DFT results

Task: estimate the r2SCAN result for Pt₇Cu₂ in P-31m.
Answer: density of electronic states g(E) within roughly 0.4 eV on either side of the Fermi level 1.017 states/eV per atom

Q: What does HSE06 give for the (001) facet of Sr₂IrN₂ in I4/mmm (12.4 Å thin film)?
A: The density of electronic states g(E) within roughly 0.2 eV on either side of the Fermi level is 0.566 states/eV per atom.

Task: estimate the PBEsol result for a neutral oxygen vacancy in a sheet of ZrP₂O₆F₂ (33 atoms per supercell) (remark: doubtful).
Answer: electron affinity χ 3.81 eV

Q: What does HISS give for the (010) surface of HfTiNi2 in P21/m (4.0 Å film)?
A: The work function φ is 4.18 eV.

Task: estimate the LDA result for a neutral bismuth-on-yttrium antisite defect (site 1 of 2) in Y₈Sn₅Bi in I-4 (28-atom cell, chemical potentials of the pure elements) (remark: doubtful: it includes the strain energy of another functional's geometry).
Answer: formation energy E_f 1.57 eV

Task: estimate the SevenNet-l3i5 (machine-learned potential) result for Co₂FeNi in Pmm2.
Answer: atomic volume 11.0 Å^3/atom

Task: estimate the LDA result for the (11-20) facet of InGaPSb in P3m1 (8.4 Å thin film).
Answer: IP 4.98 eV

Task: estimate the HISS result for the (100) facet of MnFeAl₂ in I-4m2 (7.2 Å thin film).
Answer: density of electronic states g(E) within roughly 0.2 eV on either side of the Fermi level 0.274 states/eV per atom, near-E_F spin polarization 14.47 % and maximum local spin moment 4.166 Bohr magnetons

Q: What does HSE06 give for the (100) facet of V₃C in Pmmn (10.4 Å thin film)?
A: The work function φ is 4.68 eV.

Q: What does HSE06 give for La3PbC in Pm-3m?
A: The density of electronic states g(E) within roughly 0.4 eV on either side of the Fermi level is 0.432 states/eV per atom.

Task: estimate the r2SCAN result for CaTi₂In₃Ga in Fmm2.
Answer: polycrystalline shear wave velocity 2.712 km/s and Θ_D (elastic) 324.9 K

Task: estimate the PBEsol+D3(BJ) result for Mg₂Cd₂SeTe₃ in Amm2.
Answer: hole effective mass (harmonic mean over directions) 0.280 m0

Q: What does PBEsol give for In substituting for W in WB in C2/c (1 in 14)?
A: The density of electronic states g(E) within roughly 0.4 eV on either side of the Fermi level is 0.377 states/eV per atom.

Q: What does r2SCAN+rVV10 give for a sheet of Sb2S3 in P21/m (1 layer)?
A: The hole effective mass (harmonic mean over directions) is 0.164 m0.

Q: What does vdW-DF2 give for the (001) facet of Sc₆Ru₅Ag in Immm (20.2 Å thin film)?
A: The calculated bandgap energy is 0.00 eV.

Q: What does r2SCAN give for the (110) facet of CrIr₂Zn in P4/mmm (5.8 Å thin film)?
A: The density of electronic states g(E) within roughly 0.2 eV on either side of the Fermi level is 0.891 states/eV per atom, the near-E_F spin polarization is 53.67 % and the maximum local spin moment is 2.828 Bohr magnetons.